Calculated properties

La$_{3}$TiAs$_{5}$ (space group P6$_{3}$/mcm)
functional: r2SCAN meta-GGA
remark: has imaginary modes; without LO-TO splitting
highest-frequency Γ mode without LO–TO splitting: 292 1/cm

CuMg$_{2}$GaSe$_{4}$ (space group I$\bar{4}$2m), holes
functional: r2SCAN + SOC
absolute Seebeck coefficient S(T = 600 K) at doping level N = 1e+18 cm⁻³: 765 uV/K
absolute Seebeck coefficient S(T = 600 K) at doping level N = 1e+19 cm⁻³: 567 uV/K
absolute Seebeck coefficient S(T = 600 K) at doping level N = 1e+20 cm⁻³: 373 uV/K
absolute Seebeck coefficient S(T = 600 K) at doping level N = 1e+21 cm⁻³: 197 uV/K

pentaniobium trisilicide (space group I4/mcm)
functional: r2SCAN meta-GGA
percent expansion of the a axis for 1% volume expansion: 0.32
percent expansion of the c axis for 1% volume expansion: 0.36

lithium chromium diphosphate (space group P2$_{1}$), at 600 K
functional: r2SCAN+U
median phonon MFP for thermal transport: 29 nm
median phonon group velocity (heat-carrying modes): 3.8 km s⁻¹
median lifetime of heat-carrying phonons: 6.7 ps